Pt (Fm-3m, cubic), in tension along [111], other stresses relaxed
functional: r2SCAN
remark: a lower, probably false magnetic state was set aside
relative change in volume ΔV/V0 under 1% tensile strain: 0.2 %
relative change in volume ΔV/V0 under 2.5% tensile strain: 0.6 %

BAs (F-43m), in shear on (001) along [100], other stresses relaxed
functional: r2SCAN
change in volume when sheared to 1.4% strain: 0.0 %
change in volume when sheared to 3.5% strain: 0.1 %
change in volume when sheared to 7% strain: 0.3 %
change in volume when sheared to 10.5% strain: 0.6 %
change in volume when sheared to 14% strain: 1.2 %
change in volume when sheared to 17.5% strain: 1.6 %

AlP (F-43m, cubic), in tension along [100], other stresses relaxed
functional: r2SCAN
relative change in volume ΔV/V0 under 1% tensile strain: 0.3 %
relative change in volume ΔV/V0 under 2.5% tensile strain: 0.9 %
relative change in volume ΔV/V0 under 5% tensile strain: 1.8 %
relative change in volume ΔV/V0 under 7.5% tensile strain: 2.9 %
relative change in volume ΔV/V0 under 10% tensile strain: 4.0 %
relative change in volume ΔV/V0 under 12.5% tensile strain: 5.2 %